## an isolated pair of neutral Cr and Mn atoms, lowest electronic state found, classical scattering by the repulsive part of the potential, Mn striking Cr at rest, by laboratory energy
scalar-relativistic r2SCAN results
remark: not checked against measurements
nuclear stopping cross section (at 206 eV): 285 eV Å²
nuclear stopping cross section (at 617 eV): 542 eV Å²
nuclear stopping cross section (at 2057 eV): 1020 eV Å²
nuclear stopping cross section (at 6170 eV): 1570 eV Å²

## isolated neutral Pd–Re atom pair, lowest-energy state found, classical scattering from the repulsive branch, Pd incident on Re at rest, as a function of laboratory energy
scalar-relativistic r2SCAN results
remark: not checked against measurements
nuclear stopping cross section (at 157 eV): 359 eV Å²
nuclear stopping cross section (at 471 eV): 726 eV Å²
nuclear stopping cross section (at 1572 eV): 1450 eV Å²
nuclear stopping cross section (at 4715 eV): 2460 eV Å²

## isolated neutral S–Rh atom pair, lowest-energy state found, classical scattering from the repulsive branch, S incident on Rh at rest, as a function of laboratory energy
scalar-relativistic r2SCAN results
remark: not checked against measurements
nuclear stopping cross section (at 131 eV): 171 eV Å²
nuclear stopping cross section (at 393 eV): 330 eV Å²
nuclear stopping cross section (at 1312 eV): 576 eV Å²
nuclear stopping cross section (at 3935 eV): 839 eV Å²

## isolated neutral Sr–Re atom pair, lowest-energy state found, classical scattering from the repulsive branch, Sr incident on Re at rest, as a function of laboratory energy
scalar-relativistic r2SCAN results
remark: not checked against measurements
nuclear stopping cross section (at 147 eV): 318 eV Å²
nuclear stopping cross section (at 441 eV): 625 eV Å²
nuclear stopping cross section (at 1471 eV): 1190 eV Å²
nuclear stopping cross section (at 4412 eV): 1980 eV Å²

## isolated neutral Mg–Pd atom pair, lowest-energy state found, classical scattering from the repulsive branch, Pd incident on Mg at rest, as a function of laboratory energy
scalar-relativistic r2SCAN results
remark: not checked against measurements
nuclear stopping cross section (at 538 eV): 578 eV Å²
nuclear stopping cross section (at 1614 eV): 1040 eV Å²
nuclear stopping cross section (at 5379 eV): 1720 eV Å²
nuclear stopping cross section (at 16136 eV): 2450 eV Å²

## isolated neutral Cu–Mo atom pair, lowest-energy state found, classical scattering from the repulsive branch, Cu incident on Mo at rest, as a function of laboratory energy
scalar-relativistic r2SCAN results
remark: not checked against measurements
nuclear stopping cross section (at 166 eV): 310 eV Å²
nuclear stopping cross section (at 499 eV): 587 eV Å²
nuclear stopping cross section (at 1662 eV): 1100 eV Å²
nuclear stopping cross section (at 4987 eV): 1790 eV Å²

## isolated neutral Li–O atom pair, lowest-energy state found, classical scattering from the repulsive branch, Li incident on O at rest, as a function of laboratory energy
scalar-relativistic r2SCAN results
remark: not checked against measurements
nuclear stopping cross section (at 143 eV): 48.6 eV Å²
nuclear stopping cross section (at 430 eV): 63.8 eV Å²
nuclear stopping cross section (at 1434 eV): 74.2 eV Å²
nuclear stopping cross section (at 4301 eV): 64.3 eV Å²

## isolated neutral S–Ba atom pair, lowest-energy state found, classical scattering from the repulsive branch, Ba incident on S at rest, as a function of laboratory energy
scalar-relativistic r2SCAN results
remark: not checked against measurements
nuclear stopping cross section (at 528 eV): 773 eV Å²
nuclear stopping cross section (at 1585 eV): 1370 eV Å²
nuclear stopping cross section (at 5283 eV): 2220 eV Å²
nuclear stopping cross section (at 15850 eV): 3200 eV Å²